We ran r²SCAN+rVV10 on RbHfSe2 [R-3m] and found that its width of the clear window above the lowest plasmon is 0.36 eV, its width of the hyperbolic range of photon energy is 1.07 eV, its chroma C* is 12, its lightness L* is 54, its redness a* is -10 and its yellowness b* is -7.

When K2Cd3BH4 [P3] is calculated with r²SCAN+rVV10, the width of the clear window above the lowest plasmon is 0.00 eV, the width of the hyperbolic range of photon energy is 0.95 eV, the chroma C* is 6, the lightness L* is 78, the redness a* is -4 and the yellowness b* is -5.